Simulation summary

r²SCAN+rVV10 run on a free-standing (111) film of 4 cation layers cut from brookite (Pbca) TiO2, indexed on a 9.2 × 5.4 × 5.1 Å cell, with 4 H2O taken up on each face per 74 Å² cell (remark: not checked against measurements; these methods wrongly put other TiO2 phases below rutile) finished: excess energy over bulk rutile (space group P42/mnm) and isolated H2O at 0 K = 2.3 meV per cation, parent-crystal energy referenced to the bulk P42/mnm rutile phase = -15.8 meV per cation